TlFrCl3 (#225), (110) face, thickness t = 11.7 Å / HSE06 / E_vac − E_VBM: 6.65 eV
Si2CGe (#5), (100) face, thickness t = 6.9 Å / r2SCAN / E_vac − E_VBM: 5.05 eV
ordered Ge0.5Si2.5C (#156), (11-20) face, thickness t = 6.7 Å / mBEEF / E_vac − E_VBM: 5.00 eV
Li2O (Pnma), (010) surface, 7.7 Å film / PBEsol / E_vac − E_VBM: 3.93 eV
SrLi2Se2 (#164), (11-20) face, thickness t = 12.9 Å / LDA / E_vac − E_VBM: 5.00 eV
RbGeF2Cl (#11), (010) face, thickness t = 9.0 Å / HISS / E_vac − E_VBM: 6.90 eV
Bi2CaS4, neutral vacancy on the S sublattice (6-fold site) in a sheet, 28-site supercell / LDA (remark: doubtful) / E_vac − E_VBM: 5.31 eV
GaAuTe3 (#2), (010) face, thickness t = 12.8 Å / HSEsol / E_vac − E_VBM: 4.91 eV
ZnHgCdSe3 (#8), (010) face, thickness t = 6.3 Å / PBEsol / E_vac − E_VBM: 5.51 eV
baryte (BaSO4), (001) face, thickness t = 10.7 Å / HSE06 / E_vac − E_VBM: 7.76 eV
Cd2SrK2O4 (#12), (010) face, thickness t = 5.6 Å / r2SCAN / E_vac − E_VBM: 3.97 eV
AuLiS2 (#12), (110) face, thickness t = 12.6 Å / LDA / E_vac − E_VBM: 5.44 eV